formula	symmetry	functional	remark	formation energy [eV/atom]
ordered Cd0.5Mg0.125Zn0.375Te	I-4m2, tetragonal	r2SCAN meta-GGA	doubtful: it includes the strain energy of another functional's geometry	-0.6
ordered Si0.5Ge0.5	Ama2, orthorhombic	SCAN	doubtful: it includes the strain energy of another functional's geometry	0.0